DFT results

At the DFT (r2SCAN) level, substitutional fluorine on the oxygen site neighboring substitutional hafnium on the silicon site in alpha-quartz silicon(IV) oxide (P3$_2$21) (net spin moment: 0 μB for charge +1, 1 μB for charge 0, metastable defect configuration for charge +1) (remark: it has rearranged away from the named sites; one charge is never the lowest (negative U); the carrier changes its orbital on the way; one vibration describes it poorly; such barriers missed their lab check, and real ones can be far lower) shows a classical capture barrier from the configuration-coordinate curves (hole capture at charge 0) of 0.18 eV.